{"compound": "hexagonal Ga2FeZr3Hf3", "space_group": "P-62m, hexagonal", "method": "DFT (r2SCAN)", "fractional change in magnetic moment per fractional change in volume": 5.20, "B [GPa]": 109}
{"compound": "monoclinic Al2Ca6O", "space_group": "C2/m, monoclinic", "method": "DFT (r2SCAN)", "fractional change in magnetic moment per fractional change in volume": 0.38, "B [GPa]": 35.7}
{"compound": "Sc2AlCrO6", "space_group": "R3", "method": "r²SCAN+U", "fractional change in magnetic moment per fractional change in volume": 0.16, "B [GPa]": 197}
{"compound": "monoclinic Fe2BaAsN2", "space_group": "P21/m, monoclinic", "method": "DFT (r2SCAN)", "fractional change in magnetic moment per fractional change in volume": 1.31, "B [GPa]": 45.3}
{"compound": "orthorhombic Rh6CoV2", "space_group": "Fmmm, orthorhombic", "method": "DFT (r2SCAN)", "fractional change in magnetic moment per fractional change in volume": 3.75, "B [GPa]": 247}
{"compound": "orthorhombic Cr2CN", "space_group": "Pmm2, orthorhombic", "method": "DFT (r2SCAN)", "fractional change in magnetic moment per fractional change in volume": 9.25, "B [GPa]": 331}
{"compound": "hexagonal AlZnV4N2", "space_group": "P-6m2, hexagonal", "method": "DFT (r2SCAN)", "fractional change in magnetic moment per fractional change in volume": 3.56, "B [GPa]": 171}
{"compound": "tetragonal Zr5Mg4", "space_group": "I4/mmm, tetragonal", "method": "DFT (r2SCAN)", "fractional change in magnetic moment per fractional change in volume": 2.14, "B [GPa]": 65.8}
{"compound": "BaScSn", "space_group": "P4/nmm", "method": "DFT (r2SCAN)", "fractional change in magnetic moment per fractional change in volume": 0.40, "B [GPa]": 31.8}
{"compound": "tetragonal SnNi6Te2", "space_group": "I4mm, tetragonal", "method": "DFT (r2SCAN)", "fractional change in magnetic moment per fractional change in volume": 8.02, "B [GPa]": 120}
{"compound": "orthorhombic NiPrO3", "method": "r²SCAN+U", "remark": "4f moments left out", "fractional change in magnetic moment per fractional change in volume": 1.37, "B [GPa]": 161}
{"compound": "rhombohedral Ru3CaO12", "space_group": "R3c, rhombohedral", "method": "DFT (r2SCAN)", "fractional change in magnetic moment per fractional change in volume": 0.06, "B [GPa]": 6.5}
{"compound": "cubic ZnIrCoHf", "space_group": "F-43m, cubic", "method": "DFT (r2SCAN)", "fractional change in magnetic moment per fractional change in volume": 2.79, "B [GPa]": 178}
{"compound": "orthorhombic Ga5PtTi6", "space_group": "Immm, orthorhombic", "method": "DFT (r2SCAN)", "fractional change in magnetic moment per fractional change in volume": 2.91, "B [GPa]": 133}
{"compound": "tetragonal Sn4CoMn", "space_group": "I4/m, tetragonal", "method": "DFT (r2SCAN)", "fractional change in magnetic moment per fractional change in volume": 1.04, "B [GPa]": 73.5}
{"compound": "orthorhombic Ni2Y7S2", "space_group": "Imm2, orthorhombic", "method": "DFT (r2SCAN)", "fractional change in magnetic moment per fractional change in volume": 1.45, "B [GPa]": 59.7}